| Crystal | Symmetry | Method | Result |
|---|---|---|---|
| MnZn2Ga2P4 | I-42m | r²SCAN+rVV10 | density 4.40 g/cm³; energy relative to competing phases 91 meV/atom; E_coh per atom 3.35 eV atom⁻¹ |
| CaNF | C2/m | DFT-r2SCAN | average volume per atom 14.2 A^3/atom |